Calculated properties

With DFT-PBEsol, we obtain for Cd4ZnSe3S2 in Cm a volumetric mass density of 5.345 g/cc, a ⟨d_NN⟩ of 2.487 Å, a lattice parameter a of 13.83 Å, a b of 4.133 Å, a unit-cell parameter c of 10.21 Å and a lattice parameter β (conventional cell) of 119.7 °. With DFT (LDA), we obtain for GeO4Si in #109 a volumetric mass density of 5.394 g/cc, a ⟨d_NN⟩ of 1.782 Å, a lattice parameter a of 6.044 Å, a unit-cell parameter c of 5.552 Å, an average distance between Si and its 6 nearest neighbours of 1.793 Å and an average distance between Ge and its 6 nearest neighbours of 1.864 Å. With DFT-PBEsol, we obtain for Al2As3Ga2P in #6 a volumetric mass density of 4.210 g/cc, a ⟨d_NN⟩ of 2.411 Å, a lattice parameter a of 6.520 Å, a b of 3.965 Å, a unit-cell parameter c of 6.853 Å and a lattice parameter β (conventional cell) of 90.03 °. With DFT-PBEsol, we obtain for Cr4Mo3N8W in #164 (remark: doubtful) a volumetric mass density of 9.254 g/cc, a ⟨d_NN⟩ of 2.052 Å, a lattice parameter a of 5.533 Å, a unit-cell parameter c of 5.358 Å, an average distance between Mo and its 6 nearest neighbours of 2.151 Å and an average distance between W and its 6 nearest neighbours of 2.144 Å. Calculations on AlGa2In2P5 in #119 with DFT-PBE yield a volumetric mass density of 3.978 g/cc, a ⟨d_NN⟩ of 2.447 Å, a lattice parameter a of 4.014 Å, a unit-cell parameter c of 28.55 Å, an average distance between In and its 4 nearest neighbours of 2.546 Å and an average distance between Al and its 4 nearest neighbours of 2.405 Å. With DFT-PBE, we obtain for L10 PdPt in #123 a volumetric mass density of 16.26 g/cc, a ⟨d_NN⟩ of 2.789 Å, an average distance between Pt and its 12 nearest neighbours of 2.792 Å and an average distance between Pd and its 12 nearest neighbours of 2.792 Å. With DFT-PBEsol, we obtain for BrCl2Ge3I6Rb3 in #8 a volumetric mass density of 4.233 g/cc, a ⟨d_NN⟩ of 2.866 Å, a lattice parameter a of 13.39 Å, a b of 8.279 Å, a unit-cell parameter c of 9.842 Å and a lattice parameter β (conventional cell) of 94.26 °. Calculations on Li4Zn4As3P in P-43m with DFT-PBEsol yield a volumetric mass density of 4.569 g/cc, a ⟨d_NN⟩ of 2.501 Å, a lattice parameter a of 5.829 Å, an average distance between P and its 8 nearest neighbours of 2.491 Å and an average distance between As and its 8 nearest neighbours of 2.535 Å. Calculations on GeHf2O8Si in #82 with DFT-PBE yield a volumetric mass density of 7.837 g/cc, a ⟨d_NN⟩ of 1.808 Å, a lattice parameter a of 4.841 Å, a unit-cell parameter c of 10.59 Å and an average distance between Hf and its 8 nearest neighbours of 2.212 Å. With DFT-PBEsol, we obtain for Au2Cu2In3Sn in #156 a volumetric mass density of 10.21 g/cc, a ⟨d_NN⟩ of 2.655 Å, a lattice parameter a of 4.209 Å, a unit-cell parameter c of 10.44 Å, an average distance between Sn and its 6 nearest neighbours of 2.762 Å and an average distance between In and its 6 nearest neighbours of 2.760 Å. Calculations on Gd4Lu3O12Sc in #2 with DFT-PBE yield a volumetric mass density of 8.403 g/cc, a ⟨d_NN⟩ of 2.191 Å, a lattice parameter a of 5.625 Å, a b of 5.890 Å, a unit-cell parameter c of 8.296 Å and an average distance between Sc and its 6 nearest neighbours of 2.143 Å. With DFT-PBEsol, we obtain for GeMg6SiSn in #44 a volumetric mass density of 2.977 g/cc, a ⟨d_NN⟩ of 2.768 Å, a lattice parameter a of 4.582 Å, a b of 6.486 Å, a unit-cell parameter c of 13.71 Å and an average distance between Ge and its 8 nearest neighbours of 2.778 Å. Calculations on K2ReI3Cl3 in Fmm2 with DFT-PBE yield a volumetric mass density of 3.869 g/cc, a ⟨d_NN⟩ of 2.804 Å, a lattice parameter a of 10.36 Å, a b of 11.22 Å, a unit-cell parameter c of 11.10 Å and an average nearest-neighbor distance for iodine atoms of 2.753 Å. Calculations on InGaAl2O6 in Cm with DFT-PBE yield a volumetric mass density of 4.969 g/cc, a ⟨d_NN⟩ of 1.866 Å, a lattice parameter a of 12.51 Å, a b of 3.103 Å, a unit-cell parameter c of 5.904 Å and a lattice parameter β (conventional cell) of 102.8 °. Calculations on chalcopyrite lithium indium telluride with DFT-PBEsol yield a volumetric mass density of 4.831 g/cc, a ⟨d_NN⟩ of 2.744 Å, a lattice parameter a of 6.416 Å, a unit-cell parameter c of 12.59 Å and an average distance between Li and its 4 nearest neighbours of 2.728 Å. In experiments on it, the density is 4.87 g/cm³ (tetragonal) and a = 6.418, c = 12.498 Å (chalcopyrite). With DFT-PBE, we obtain for YInSc2Al2N6 in C2 a volumetric mass density of 5.256 g/cc, a ⟨d_NN⟩ of 2.141 Å, a lattice parameter a of 5.539 Å, a b of 9.524 Å, a unit-cell parameter c of 5.536 Å and a lattice parameter β (conventional cell) of 111.0 °.